First-principles data

Formula; Symmetry; Case; Functional; Remark; Result
the reaction CH2NH* → CH2* + NH* on Si-terminated ZrSi2(021) (axes c < a < b); -; -; harmonic transition-state theory on RPBE//rev-vdW-DF2; -; "log10 of the forward rate constant in s⁻¹ at 200 °C 4.0; log10 of the forward rate constant in s⁻¹ at 300 °C 5.7; log10 of the forward rate constant in s⁻¹ at 400 °C 6.9; lg(k_rev/s⁻¹) at 300 °C, site-normalised, unit coverages -3.4; log10 of the reactive sticking probability at 300 °C -2.6"
coincidence interface of Cu(111) with Ti-terminated TiN(111); -; periodic interface cell with 4:3 surface cells, 30° between the lattices, TiN strain -2.4% × -2.4%; r²SCAN; "this method missed its lab check; an idealized interface"; work of adhesion 3.65 J/m2
amorphous In-Ga-Zn oxide (In:Ga:Zn = 10:1:1); -; "O atom (bonded to 3 In and 1 Ga; 3.56 Å from the defect) at an O vacancy (charge +2; the missing O was bonded to 4 In; nearest metals In at 2.1 Å, In at 2.3 Å, In at 2.7 Å, In at 2.9 Å and In at 3.2 Å)"; LAK on r²SCAN geometries; "such values missed their lab check; a learned potential made the glass"; ¹⁷O quadrupole coupling constant (C_Q) 1.59 MHz
gas-phase ion-pair formation e⁻ + MoMe(CO)2 → MoMe(CO)⁻ + CO⁺ + e⁻; -; -; r²SCAN-D4//ωB97X-D3(BJ); "not checked against measurements; a ground state's spin is unsure"; 0 K thermochemical limit for the reaction 14.93 eV
ScI3* + H* → ScI2* + HI* on Al3Sc(111) (Al/Sc termination); -; -; harmonic transition-state theory on rev-vdW-DF2; "this method missed its lab check on barriers; no saddle, and the path may rise further"; "log10(kf/s⁻¹) at 200 °C, per site at unit coverages -12.3; log10(kf/s⁻¹) at 300 °C, per site at unit coverages -7.6; log10(kf/s⁻¹) at 400 °C, per site at unit coverages -4.3"
amorphous InGaZnO4 of low density (5.53 g/cm³); -; "In atom (neighbours O at 2.13, 2.13, 2.16 and 2.20 Å; nearest metal Zn at 2.82 Å; 3.67 Å from the defect) with the most spin in its sphere at an O vacancy holding one H (charge 0; as H on metal; the missing O was bonded to 1 In, 2 Ga and 1 Zn; nearest metals Ga at 1.8 Å, In at 2.5 Å, Ga at 2.6 Å, Zn at 2.6 Å and Zn at 3.3 Å)"; LAK on r²SCAN geometries; "a learned potential made the glass; it may ionize in a larger cell; this form is never the stable one in HSE06"; "site-projected s spin magnetisation (PAW sphere) 0.155 electrons; l = 1 projected spin population in the atom's PAW augmentation sphere 0.104 electrons; local d spin magnetization in the PAW sphere -0.001 electrons"
Σ9 (114)[1-10] STGB in fcc Ag; -; -; r²SCAN; "not checked against measurements; a lower structure may exist; may depend on the cell's size"; W_sep (to plain, relaxed crystal faces) 1.80 J/m2
the aqueous cleavage of the Si-O bond of SiF2-O in the ring SiF2O(SiH2O) (a cluster model of strained SiO2) by HF2⁻; -; 3 further explicit waters, etchant at 1 mol/L, an alternative to the lowest path found, associative path; DLPNO-CCSD(T)/CBS//B3LYP-D4 plus ωB97M-V/SMD solvation; "this method missed its lab check; rough, as a constrained structure stands in for a saddle"; Gibbs free energy barrier at 25 °C (largest rise from the reactants or any preceding minimum) 34.5 kJ/mol
the aqueous equilibrium [Mg(NH2OH)(H2O)5]²⁺ ⇌ [Mg(NH2OH)(OH)(H2O)4]⁺ + H⁺; -; ligand, in any protonation state: hydroxylamine; r²SCAN-D4/SMD//B3LYP-D4 with no outer waters and a literature proton hydration energy; "the same calculation in ωB97M-V/SMD missed its lab check; the method's mean absolute error on like measurements is 4.0 log units"; acidity constant pK_a at 25 °C 7.9
amorphous In2O3; -; "O atom (bonded to 3 In; 3.10 Å from the defect) at an O vacancy (charge 0; the missing O was bonded to 4 In; nearest metals In at 2.0 Å, In at 2.0 Å, In at 2.4 Å, In at 2.7 Å and In at 4.0 Å)"; LAK on r²SCAN geometries; "such values missed their lab check; a learned potential made the glass; it may ionize in a larger cell"; ¹⁷O quadrupole coupling constant (C_Q) 4.20 MHz
antiparallel bilayer of MgCl2 on H-MoTe2 with its upper layer shifted 5/12 of the cell's long diagonal from AbA AcB stacking; -; sites lettered from the bottom, anions in capitals, strained to a common lattice, AbA BaC is at 1/3; r²SCAN+rVV10; not checked against measurements; "energy difference ΔE with respect to the AbA BaC stacking order 6.46 meV per unit cell; interlayer distance between facing atomic planes 3.514 Å; electrostatic potential offset between vacuum plateaus (top minus bottom) 145.9 mV"
CF2 adsorbate on a hydroxylated monoclinic HfO2(-111) surface with terminal and bridging OH coverages of 2.3 and 2.3 per nm², respectively; -; coverage 0.76 per nm², reacted: split into CHF (with H from the surface, on O) and F (on Hf), 1 C-F bond opened; rev-vdW-DF2//r²SCAN+rVV10; "not checked against measurements; other products may be lower"; adsorption energy of the reacted state relative to the gas-phase molecule (negative if exothermic) -2.72 eV
amorphous Si3N4 with surface densities of 4.3 NH2 and 4.3 NH per nm²; -; "reaction N-H* + HfCl4 → N-HfCl3* + HCl at a full inhibitor layer of 1,2-ethanedithiol (bound by ethanedithiol + NH2* → C2H5S2* + NH3; 3.4 per nm²), A = 1.16 nm², P = 10 Pa"; transition-state theory on r²SCAN+rVV10; "not checked against measurements; from a constrained structure, not a true saddle; its edge-sharing tetrahedra may be unusually reactive; one patch of a glass that a learned potential made; the reference layer relaxed to a lower form; the slab has a lower form; with estimated vibrations"; "lg(A/s⁻¹) for the forward reaction of the adsorbed reactant, T = 250 °C 11.7; lg(k/s⁻¹) for the reaction starting from the adsorbed state, 250 °C -7.1"
Au3Sr7; P63mc; geometry optimized at the r²SCAN level; HSE06 + Boltzmann transport with a constant relaxation time; the same calculation in r2SCAN missed its lab check on Hall coefficients for a constant mean free path; "initial slope dρ_H/dB of the ordinary Hall resistivity for B ∥ a at 295 K (negative if electron-like) -3.24 ×10⁻¹⁰ m³/C; low-field ordinary Hall coeff. (295 K, B ∥ c, n-type negative) 16.5 ×10⁻¹⁰ m³/C; orientationally averaged weak-field ordinary Hall coefficient at 295 K 3.34 ×10⁻¹⁰ m³/C"
a-TiO2 with an OH site density of 4.1 sites/nm²; -; reaction O-H* + MoO2Cl2 → O-MoO2Cl* + HCl, A = 1.46 nm², P = 10 Pa; transition-state theory on HSE06-D3(BJ)//r²SCAN+rVV10; "r2SCAN+rVV10 missed its lab check on sticking probabilities; a higher saddle may lie on the way; one patch of a glass that a learned potential made"; "activation energy of the reaction from the adsorbed state, from the local Arrhenius slope at 250 °C 0.23 eV; lg(k/s⁻¹) for the reaction starting from the adsorbed state, 250 °C 11.3; log10 of the back-reaction rate constant in s⁻¹ at 250 °C 10.6; log10 of the reactive sticking coefficient at 250 °C 0.0"
Co (0001), bare; -; reaction Ti(NMe2)4 → Ti(NMe2)3* + NMe2* (Ti(NMe2)4 = tetrakis(dimethylamido)titanium), slab cell with a surface area of 0.84 nm²; optB88-vdW//r²SCAN+rVV10; not checked against measurements; energy change of reaction from isolated reactants to adsorbed products -1.93 eV
the gas-phase dissociative ionization e⁻ + RuMeF → RuMe + F⁺ + 2 e⁻; -; -; PBE0-D3(BJ)//ωB97X-D3(BJ); not checked against measurements; 0 K thermochemical limit for the reaction 21.92 eV
fragmentation of adsorbed MoO2 into adsorbed MoO and one oxygen adatom on the Si-terminated (112) face of tetragonal MoSi2 with silicon predeposited at an areal density of 16.9 atoms/nm²; -; lateral cell area: 1.24 nm²; optB88-vdW//rev-vdW-DF2; "the same calculation in rev-vdW-DF2 missed its lab check on clean surfaces' barriers; the layer has a lower arrangement that the search missed; the barrier may be far too high, as the path may not begin at the reactant's lowest pose; the surface itself rearranges; counts from the reactant's rearranged layer; the clean surface was searched harder than the layer; no saddle was found on the path"; gas-referenced peak energy of the proposed pathway relative to that on the bare surface -0.07 eV
4H-SiC(0001), with one OH on each top Si atom; -; ordered monolayer of the silanetriol C18H40O3Si (O-H* + R-Si(OH)3 → O-Si(OH)2R* + H2O, R = octadecyl), areal density 3.49 nm⁻², 2-molecule supercell; rev-vdW-DF2; "not checked against measurements; on the hexagonally stacked one of this polytype's two terraces; the silanes aren't cross-linked; a proton has passed between the heads, so the equation gives their average form"; "reaction energy per molecule relative to the uncoated surface and gas-phase molecules (negative = favorable) -1.86 eV; areal reaction energy ΔE/A (uncoated surface and gas as reference, ΔE < 0 favorable) -6.5 eV/nm²"
amorphous In-Ga-Zn-O (In:Ga:Zn = 2:2:1); -; O atom (bonded to 1 In and 2 Ga at 1.84 to 2.15 Å), sample 1, generated by quenching, no defect introduced; LAK on r²SCAN geometries; "such values missed their lab check; a learned potential made the glass"; ¹⁷O quadrupole coupling constant (C_Q) 6.20 MHz
bare Cu(111); -; "Hf(NO3)4 adsorbed on a full inhibitor layer of acetylacetone (enol) (bound by Hacac → C5H7O2* + ½ H2; 2.7 per nm²), 1.48 nm² cell, gas at 10 Pa"; transition-state theory on rev-vdW-DF2//r²SCAN+rVV10; "not checked against measurements; the inhibitors move aside, over an unknown barrier; with estimated vibrations"; log10 of the equilibrium site occupancy (fraction of sites) by the intact molecule at 250 °C, neglecting reactions -2.9
bare TiN(100); -; "reaction HfCl4 → HfCl4* (between the inhibitors) at a full inhibitor layer of ethanol (bound by EtOH → C2H5O* + ½ H2; 6.7 per nm²), less one molecule per cell,, 1.78 nm² cell"; optB88-vdW//r²SCAN+rVV10; "not checked against measurements; the top may be a constrained point on the way into the layer"; "apparent barrier (transition state vs. separated reactants) -0.45 eV; activation barrier from the adsorbed state 0.22 eV"
diamond cubic Si; Fd-3m; Te on Si's site next to a vacancy of Si, charge -1, spin 1/2, about Cs symmetry, nucleus: Si with 4 Si at 2.36 Å, 4.01 Å from the atom with the most spin, mean of 2 alike; HSE06; the isotropic part lacks core polarization; "isotropic hyperfine constant a(²⁹Si) -12.4 MHz; b(²⁹Si) (A∥ = a + 2b) -2.35 MHz"
tetragonal (P42/nmc) ZrO2 with Ce on 12.5% of the cation sites; -; stress-free, one quasi-random Zr28Ce4O64 cell; r²SCAN+rVV10; -; "Bader charge of Ce (average) 2.41 e; Bader charge of Zr (average) 2.70 e; Bader charge of O (average) -1.33 e"